Al2Pt (space group Fm-3m), cubic fluorite phase, isotropic in-plane tensile strain in (110), stress-free along the normal by RPBE -> true stress averaged over the two in-plane directions at ε_biax = 0.8% 1.30 GPa, true stress averaged over the two in-plane directions at ε_biax = 2% 2.74 GPa, true stress averaged over the two in-plane directions at ε_biax = 3% 3.61 GPa